Computed values

Q: What does HSE06 give for the MgZn2O3(11-20) surface (space group P-3m1) (4.5 Å thin film)?
A: The E_vac − E_CBM is 4.05 eV.

Task: estimate the HSE06 result for the Mg2Y(0 0 1) surface (space group I41/amd) (20.6 Å thin film).
Answer: theoretical energy gap 0.00 eV

Task: estimate the r2SCAN result for Co_{Ir} in TiIrCuAl (space group F-43m) (1/8 substitution).
Answer: unit-cell parameter a 6.039 Å, mean distance between the dopant and its 8 nearest neighbours 2.559 Å and volumetric strain based on volume per atom -1.066 %

Q: What does HSE06 give for the Y3AsS2(10-10) surface (space group P-3m1) (3.4 Å thin film) (remark: doubtful: the k-points may have missed a band edge, or a crossing of bands)?
A: The theoretical lowest direct bandgap is 0.813 eV.

Task: estimate the PBEsol result for the Ba2Cu4Zn5(1 0 0) surface (space group C2/m) (5.1 Å thin film).
Answer: surface energy per unit area 0.74 J/m2

Q: What does r2SCAN+SOC give for Bi_{Mo} (site 1 of 2) in ZrTaMo2S8 (space group Pmm2) (1/4 substitution) (remark: doubtful: it includes the strain energy of another functional's geometry)?
A: The substitution energy E_sub is 4.19 eV.

Task: estimate the HSE06 result for Ge_{In} in Pt3In (space group C2/m) (1/8 substitution).
Answer: substitution energy E_sub 0.83 eV

Task: estimate the r2SCAN result for Si_{i}⁰ in GeSi15 (space group Amm2) (32-atom host supercell, Si-rich regime).
Answer: defect formation enthalpy ΔHf 4.28 eV

Task: estimate the HSE06 result for the (110) surface of Fe4Al3Si (space group P4/mmm) (4.0 Å film) (remark: doubtful: it includes the strain energy of another functional's geometry).
Answer: surface energy per unit area 0.96 J/m2

Task: estimate the PBEsol result for Cl_{S} (site 1 of 2) in HgZn5S4Te2 (space group R3) (1/8 substitution).
Answer: substitution energy E_sub 0.53 eV

Task: estimate the optB88-vdW result for v_{S}⁰ (next to 2 Ti and 1 W) in Ti2WMoS8 (space group Pmm2) (24-atom cell, μi = μi(pure element)) (remark: doubtful: it includes the strain energy of another functional's geometry).
Answer: defect formation enthalpy ΔHf 2.27 eV

Q: What does HSE06 give for the BaLaNO(11-20) surface (space group R3m) (9.4 Å thin film)?
A: The surface energy per unit area is 0.94 J/m2.

Q: What does LDA give for O substituting for S in Ag2CdSnS2Se2 (space group Fmm2) (1 in 8) (remark: doubtful: it includes the strain energy of another functional's geometry)?
A: The substitution energy E_sub is -0.77 eV.

Task: estimate the LDA result for the (10-10) surface of SrZnO2 (space group P3121) (6.5 Å film).
Answer: E_vac − E_CBM 1.84 eV

Q: What does PBEsol give for the Y4Sc3(1 1 0) surface (space group I4/mmm) (12.1 Å thin film)?
A: The theoretical energy gap is 0.00 eV.

Q: What does r2SCAN+rVV10 give for the (100) surface of LaRuCoB2 (space group I-4m2) (7.5 Å film)?
A: The surface energy per unit area is 2.45 J/m2.